First-principles data

β-Ge$_3$N$_4$(0001) surface in #176, 6.2 Å slab / PBEsol+D3(BJ) / E$_{vac}$ − E$_{VBM}$ 6.03 eV